When an oxygen atom occupying a carbon lattice site adjacent to a titanium atom occupying a silicon lattice site in 4H-carborundum in P6_3mc, No. 186 (4H polytype, charge -1, Cs symmetry) is calculated with DFT (r2SCAN), the mean separation of the defect's oxygen atom from 2 neighbouring silicon atoms is 1.686 angstrom and the net spin magnetic moment is 1 μ_B.